Simulation summary

triclinic Ag₂CdZn₃AlGaS₈ (space group #1) was studied in hybrid DFT (HSE06) (remark: doubtful: it includes the strain energy of another functional's geometry), where its energy of mixing from Ag2CdZn3Ga2S8 and Ag2CdZn3Al2S8 in the P1 structure equals 0.335 meV/atom.